compound & space group & system & method & result \\
\hline
WSeTe & - & sheet, -1% uniaxial strain in its plane, at right angles to a shortest lattice vector & MACE-MPA-0 (machine-learned potential) & E(ε) − E(0) 1.084 meV/atom; uniaxial stress as force per unit width (positive for tension) -1.015 N/m \\
rhombohedral ordered In0.5GaAl0.5O3 & R3 & +2% biaxial strain parallel to (0001) & SevenNet-0 (machine-learned potential) & E(ε) − E(0) 9.920 meV/atom; direction-averaged in-plane stress σip (positive for tension) 7.498 GPa \\
rhombohedral RuCo3 intermetallic & R-3m & -3% biaxial strain parallel to (0001) & SevenNet-l3i5 (machine-learned potential) & E(ε) − E(0) 33.04 meV/atom; direction-averaged in-plane stress σip (positive for tension) -16.22 GPa \\
tetragonal NbV4Si3 (niobium vanadium silicide) & I4/mcm & +1.2% biaxial strain parallel to (001) & PET-OMAD-S (machine-learned potential) & E(ε) − E(0) 4.879 meV/atom; direction-averaged in-plane stress σip (positive for tension) 4.773 GPa \\
orthorhombic NbRh intermetallic & Pmma & applied [010]–[100] shear of +4.5% & PET-MAD-S 1.6 (machine-learned potential) & E(ε) − E(0) 4.467 meV/atom; shearing stress 1.994 GPa \\
rhombohedral MgSnAs2 (magnesium tin arsenide) & R3m & under uniaxial strain of +3% in the [0001] direction & MACE-MPA-0 (machine-learned potential) & E(ε) − E(0) 3.575 meV/atom; uniaxial normal stress (compression negative) 1.342 GPa \\
Ta3Ga2 & P4/mbm & +2% biaxial strain in the (110) plane, other dimensions held & PET-OMat-S (machine-learned potential) & E(ε) − E(0) 16.51 meV/atom; direction-averaged in-plane stress σip (positive for tension) 7.486 GPa \\
Mg2Al5 & I4/mmm & +1.2% uniaxial strain along [110] & MEAM (force field) & E(ε) − E(0) 0.425 meV/atom; uniaxial normal stress (compression negative) 0.621 GPa \\